Calculated properties

Q: What does HSE06 (relaxed in HSE06) give for Cl at an interstitial site in amorphous Ga-Zn oxide (Ga:Zn = 1:2 at. ratio) (at a site where it relaxes in charge state -1 to a chloride ion with Cl–Zn bond lengths of 2.35, 2.42 and 2.55 Å, Fermi level at the CBM, relative to ½Cl2) (remark: a learned potential made the glass; not checked against measurements; one site in one model)?
A: The formation energy at charge -1 is -1.78 eV.

Q: What does B3LYP-D4/C-PCM give for the transition state in the aqueous cleavage of the Ti-O bond of Ti(OH)3-OTi(OH)3 (a cluster model of TiO2) by water (no further explicit waters, etchant at 1 mol/L, hydrolysis; at this point: Ti-O breaks)?
A: The r(Ti–O_leaving) is 2.867 Å and the imaginary-mode frequency ν_i (magnitude) is 75 cm-1.

Q: What does r2SCAN molecular dynamics give for one impact of a neutral 5 eV Cl atom on clean Si(100)-p(2×2) asymmetric-dimer surface after addition of 13.5 F/nm² (incident along the surface normal, aim point 0.1 Å from the topmost Si, trajectory 1.30 Å from one F (0.8 Å above the top) and 1.50 Å from another F (0.6 Å above the top), T = 0 K) (remark: one trajectory, not a mean)?
A: The max. Cl depth relative to the highest host atom (positive below, negative above) is -1.39 Å, the minimum projectile–F separation during the impact is 2.09 Å, the minimum projectile–Si separation during the impact is 1.74 Å, the maximum E_recoil over all Si atoms of the slab is 1.47 eV and the maximum E_recoil over all F atoms of the slab is 1.66 eV.

Q: What does LAK on r2SCAN geometries give for 3C-SiC (space group F-43m) with 0.926% of the Si atoms replaced by In (4.5×10²⁰ cm⁻³) (periodic dopants in charge state q = 0, undoped lattice parameters from r2SCAN, w/o SOC) (remark: not checked against measurements; its carriers are neither clearly free nor bound)?
A: The magnetic moment per dopant atom is 0.76 μ_B and the moment carried by the atoms neighbouring indium is 0.17 μ_B.